First-principles data

## AgMgS4U (Imma)
HSE06 results
calculated band gap: 1.87 eV

## GaMn3Ti4 (Pmmm)
r²SCAN results
absorption of a small sphere in water (400 to 700 nm): 12 μm²/μm³
absorption of a small sphere in water (700 to 1350 nm): 5.8 μm²/μm³

## Al4GaIr3La2 (P-4m2)
r²SCAN results
states at Fermi level with spin-orbit coupling: 0.66 per eV per atom

## B2K3LuO6 (Pnnm)
r²SCAN results
r2SCAN gap without the coupling: 3.77 eV

## Cu4MnSc (F-43m)
r²SCAN results
site moments (Mn): 4.21 μB
site moments (Cu): 0.06 μB

## Mg2InPaO6 (R3)
r²SCAN results
hole mass (in the ab plane): 1.7 m_e
hole mass (along c): 2.5 m_e

## GeSY2 (R-3m)
r²SCAN results
volume: 23.6 Å³/atom

## A-site-ordered BaMn2NdO6
r2SCAN+U results
interband ε2 (3 eV): 0.91
interband ε2 (5 eV): 4.9

## Cs3NpO2Cl4 (C2/c)
r2SCAN+U results
mean Bader charge (Cs): 0.89 e
mean Bader charge (Np): 2.54 e
mean Bader charge (O): -1.03 e
mean Bader charge (Cl): -0.79 e

## Ac2H8Mg (Imm2)
r²SCAN results
electron density of states mass: 0.77 m_e
effective density of conduction states at 300 K: 1.7e+19 per cm³
distance to the next conduction band: 1.31 eV
hole mass: 0.58 m_e
hole density of states mass: 1.2 m_e
effective density of valence states at 300 K: 3.4e+19 per cm³

## Au4Ir3La8Ni (R-3m)
r²SCAN results
wavelength (dip in reflectance): 500 nm
reflectance (dip in reflectance): 37 %

## Ba2Cu6GaPt (R-3m)
r²SCAN results
volume: 19.8 Å³/atom

## Ag6AlMg8 (R-3)
r²SCAN results
interband ε2 (0.5 eV): 91
interband ε2 (0.75 eV): 30
interband ε2 (1 eV): 20
interband ε2 (1.25 eV): 21
interband ε2 (1.5 eV): 18
interband ε2 (2 eV): 11

## InPt6Sn (P4/mmm)
r²SCAN results
nearest neighbours (Pt–In): 2.84 Å
nearest neighbours (Pt–Pt): 2.84 Å
nearest neighbours (Pt–Sn): 2.84 Å

## Na3O6TlY2 (C2/m)
r²SCAN results
nearest neighbours (Y–O): 2.28 Å
nearest neighbours (Tl–O): 2.33 Å
nearest neighbours (Na–O): 2.46 Å

## Mg7Sr3Zn2 (R-3m)
r²SCAN results
states at the Fermi level per eV per atom of its element (Sr 4d): 1.07
states at the Fermi level per eV per atom of its element (Zn 3d): 0.005